| crystal | symmetry | theory | remark | result |
|---|---|---|---|---|
| Ag2CeF8Sr | Pmmm, no. 47 | DFT (r2SCAN) | - | volume 15 Å³ per atom |
| NiC4O4·4H2O | C2/c, no. 15 | hybrid DFT (HSE06) | - | calculated band gap 3.5 eV |
| MnPtAsO6 | C2/c | r2SCAN+U | - | mean Bader charge (Mn) 1.89 e; mean Bader charge (Pt) 1.70 e; mean Bader charge (As) 2.83 e; mean Bader charge (O) -1.07 e |
| Cl3HoNd | C2/m, no. 12 | r2SCAN+rVV10 shifted to the HSE06 gap | - | refractive index at long wavelengths 2.76; electronic permittivity 7.61; refractive index at 589 nm 2.51; birefringence at long wavelengths 0.371; birefringence at 589 nm 1.243; onset of direct absorption at 1 per μm 1.26 eV |
| Ga4Rh2Zr3 | P-6, no. 174 | DFT (r2SCAN) | - | colour CIELAB (L*) 79; colour CIELAB (a*) 0.00; colour CIELAB (b*) 6; colour CIELAB (C*) 6 |
| In4Ir2Zn | R-3m, no. 166 | DFT (r2SCAN) | - | unscreened plasma energy of free electrons 4.99 eV; least unscreened plasma energy over polarisations 4.48 eV; lowest plasmon 13.36 eV; plasmonic quality −ε1/ε2 at 633 nm 0.34; sunlight absorbed by an opaque piece 38 %; daylight through a 10 nm film 30 % |
| La2MnO2Se2 | Cmc21, no. 36 | DFT (r2SCAN) | - | nearest neighbours (Mn–O) 1.96 Å; nearest neighbours (La–O) 2.33 Å; nearest neighbours (Mn–Se) 2.52 Å; nearest neighbours (La–Se) 3.10 Å |
| As2Ca5Sb2 | Cmce, no. 64 | r2SCAN+rVV10 | - | gap slope with pressure -21.0 meV/GPa; calculated gap slope with log volume 1.00 eV; calculated least direct gap slope with log volume 0.54 eV; hydrostatic bulk modulus 47.8 GPa |
| CeCl6MgNa | P-31c, no. 163 | r2SCAN+U | - | electron density of states mass 40 m_e; effective density of conduction states at 300 K 6.2e+21 per cm³; distance to the next conduction band of its spin 0.00 eV; distance to the conduction bottom of the other spin 0.82 eV; hole density of states mass 28 m_e; effective density of valence states at 300 K 3.8e+21 per cm³ |
| NbOsSb | F-43m | r2SCAN + SOC | - | valence spin splitting 0.00 meV; valence spin splitting coefficient α 0.16 eV Å; conduction spin splitting 0.00 meV |
| Cl2Co5O12Te4 | C2/c, no. 15 | hybrid DFT (HSE06) | - | calculated least direct gap 4.08 eV; calculated band gap with spin-orbit coupling 4.06 eV |
| D022 GeMn3 | - | DFT (r2SCAN) | - | states at the Fermi level per eV per atom of its element (Mn 3d) 0.55; states at the Fermi level per eV per atom of its element (Ge 4s) 0.005; states at the Fermi level per eV per atom of its element (Ge 4p) 0.12 |
| cobalt pyrophosphate | C2/c, no. 15 | r2SCAN+U shifted to the HSE06 gap | - | onset of direct absorption at 1 per μm 4.71 eV; calculated onset above band gap 0.09 eV; onset of direct absorption at 10 per μm 6.33 eV; direct absorption at 589 nm 0.00 per μm; efficiency of an ideal solar cell 0.5 μm thick by direct absorption 0.0 % |
| Y3Ni2PdIn3 | P-62m | DFT (r2SCAN) | - | energy of formation -0.6 eV per atom |
| VMnRu2 | P4/mmm | DFT (r2SCAN) | - | mean Bader charge (V) 1.16 e; mean Bader charge (Mn) 0.66 e; mean Bader charge (Ru) -0.91 e |
| KTlB2Br8 | R-3 | r2SCAN+rVV10 shifted to the HSE06 gap | - | refractive index at long wavelengths 1.87; electronic permittivity 3.48; refractive index at 589 nm 1.91; birefringence at long wavelengths 0.006; birefringence at 589 nm 0.008; Abbe number 31 |
| BBa3O12P3 | Ibca, no. 73 | DFT (r2SCAN) | - | distance to the next valence band 0.00 eV |
| ScCoGa2 | Cmcm | DFT (r2SCAN) | - | energy of formation -0.5 eV per atom |
| Mg2NiAuN | P4/mmm | DFT (r2SCAN) | - | interband ε2 (0.5 eV) 84; interband ε2 (0.75 eV) 48; interband ε2 (1 eV) 27; interband ε2 (1.25 eV) 22; interband ε2 (1.5 eV) 23; interband ε2 (2 eV) 19 |
| CoNi14Ta | Amm2, no. 38 | DFT (r2SCAN) | - | states at the Fermi level per eV per atom of its element (Ta 5d) 0.48; states at the Fermi level per eV per atom of its element (Co 3d) 0.99; states at the Fermi level per eV per atom of its element (Ni 3d) 1.12 |
| SmFe4P12 | Im-3 | DFT (r2SCAN) | - | bulk modulus 166 GPa |
| Ru4ZnP2 | Pnma | DFT (r2SCAN) | - | mean Bader charge (Ru) -0.03 e; mean Bader charge (Zn) 0.46 e; mean Bader charge (P) -0.16 e |
| scandium monotelluride | Fm-3m, no. 225 | r2SCAN+rVV10 | - | plasma frequency 5.19 eV; rms Fermi velocity 5.98 ×10⁵ m/s; resistivity times mean free path 11.3 ×10⁻¹⁶ Ω m² |
| Sr3Pd3Ga2 | Cmcm | DFT (r2SCAN) | - | volume 24 Å³ per atom |
| GeIr4Sb3Sr2 | P-4m2, no. 115 | DFT (r2SCAN) | - | volume 21 Å³ per atom |
| Fe2LaO7Sr2 | I4/mmm, no. 139 | r2SCAN+U | metallic, and in good metals electrons carry most of the heat | bulk over shear modulus 1.85; longitudinal sound speed 6.66 km/s; transverse sound speed 3.73 km/s; mean sound speed 4.16 km/s; Debye temperature 530 K; minimum lattice thermal conductivity 1.4 W/(m K) |
| LiSbTe3O12 | P2 | DFT (r2SCAN) | - | field gradient Vzz (Li) -0.128 ×10²¹ V/m²; field gradient's asymmetry (Li) 0.25; quadrupole coupling size (Li) 0.124 MHz; highest NQR line (Li) 0.062 MHz; field gradient Vzz (Sb) -5.57 ×10²¹ V/m²; field gradient's asymmetry (Sb) 0.07 |
| Cu4Er3Sn4 | C2/m, no. 12 | DFT (r2SCAN) | - | bulk modulus 93 GPa |
| C8H17N5O2 | P-1, no. 2 | hybrid DFT (HSE06) | - | calculated band gap 5.2 eV |
| Br2I2PbTl2 | I4/mmm, no. 139 | r2SCAN shifted to the HSE06 gap + SOC | - | refractive index at long wavelengths 2.41; electronic permittivity 5.81; refractive index at 589 nm 2.66; birefringence at long wavelengths 0.290; birefringence at 589 nm 0.615; onset of direct absorption at 1 per μm 1.62 eV |
| simmonsite (AlF6LiNa2) | - | r2SCAN shifted to the HSE06 gap | - | onset of direct absorption at 1 per μm 10.19 eV; calculated onset above band gap 0.26 eV; onset of direct absorption at 10 per μm 10.49 eV; direct absorption at 589 nm 0.00 per μm; efficiency of an ideal solar cell 0.5 μm thick by direct absorption 0.0 % |
| F6Hg3SnTe2 | C2/m, no. 12 | r2SCAN+rVV10 shifted to the HSE06 gap | - | onset of direct absorption at 1 per μm 3.38 eV; calculated onset above band gap 0.22 eV; onset of direct absorption at 10 per μm 3.54 eV; direct absorption at 589 nm 0.00 per μm; efficiency of an ideal solar cell 0.5 μm thick by direct absorption 1.7 % |